First-principles data

clean (100) surface of TiN, surface Ti atom (bonded to 5 N, and to O and Mo of the adsorbate; 0.1 Å above the adsorbate-free surface's top heavy atom) beside the adsorbed product of the step MoO2Cl2 → MoO2Cl* + Cl*, adsorbed at an areal density of 0.86/nm² by r2SCAN on r2SCAN+rVV10 geometries (remark: the product may have lower forms) → ground-state partial charge on Ti from Bader analysis 1.80 e, QTAIM charge of Ti in the presence of the core hole, including the hole's charge 1.46 e
bare C54-TiSi2(001), surface Ti atom (bonded to 8 Si, and to 5 C of the adsorbate; 0.5 Å above the adsorbate-free surface's top heavy atom) beside reacted Pt(MeCp)Me3 (split into C3H9Pt (on Si and Ti) and C6H7 (on Ti)), coverage 0.64 per nm² by r2SCAN on r2SCAN+rVV10 geometries (remark: the thin slab distorts; the surface is metastable, as it has a lower form; other products may be lower) → ground-state partial charge on Ti from Bader analysis 1.37 e, QTAIM charge of Ti in the presence of the core hole, including the hole's charge 0.98 e